According to DFT (LDA), LiTa3O8 in C2/c (remark: doubtful: it includes the strain energy of another functional's geometry) has a formation energy of -3.24 eV/atom. According to DFT-HSE06, RbBa2O6At in R-3 has a formation energy of -1.61 eV/atom. At the DFT-HSE06 level, AsO4V in I4_1/amd (remark: doubtful: it includes the strain energy of another functional's geometry) shows a formation energy of -1.62 eV/atom. At the DFT-HSE06 level, AlIn3Mn2 in Fmmm shows a formation energy of 0.07 eV/atom. According to MACE-MPA-0 (machine-learned potential), BaSr2In3Sn3H3 in R3 has a formation energy of -0.42 eV/atom. At the DFT (LDA) level, BaBr2O2PbZn in Cm (remark: doubtful: it includes the strain energy of another functional's geometry) shows a formation energy of -1.92 eV/atom. According to DFT (LDA), GeSn in C2/m has a formation energy of 0.10 eV/atom. At the MACE-MPA-0 (machine-learned potential) level, Cu2MgO2S2Sr2 in I4/mmm shows a formation energy of -1.76 eV/atom. At the AM05 level, Al4Hf3Zr5 in Cm (remark: doubtful: it includes the strain energy of another functional's geometry) shows a formation energy of -0.22 eV/atom. According to MACE-MPA-0 (machine-learned potential), BeCdMgSe4Zn in I-4 has a formation energy of -0.83 eV/atom. According to r2SCAN+D3(BJ), Hf2PtTe6 in P-3m1 has a formation energy of -0.79 eV/atom. At the DFT-PBEsol level, VMnRu2 in P4/mmm shows a formation energy of -0.12 eV/atom.